Computed values

crystal, method, remark, Allen-Feldman thermal conductivity at 300 K [W/(m K)], thermal diffusivity at 300 K [mm²/s]
amorphous Si37Ta34Hf29 oxide, r²SCAN+rVV10, a learned potential made the glass; this method failed its lab check; its conductivities tend to be low, 0.574, 0.285
a-Ge0.3Te0.09Se0.61, r²SCAN+rVV10, a learned potential made the glass; this method failed its lab check; its conductivities tend to be low, 0.143, 0.114